Calculated properties

crystal & space group & functional & result \\
\hline
Ba$_2$MnTe$_3$ & Pnma, #62 & r2SCAN+rVV10 & S$_{11}$ at 0 K 31.2 1/TPa; S$_{22}$ at 0 K 22.8 1/TPa; S$_{33}$ at 0 K 21.9 1/TPa; S$_{12}$ at 0 K -10.7 1/TPa; S$_{13}$ at 0 K -8.35 1/TPa; S$_{23}$ at 0 K -3.69 1/TPa \\
trisilver phosphate & C2/c, #15 & r²SCAN & frequency of the highest polar LO mode 1028 cm^-1 \\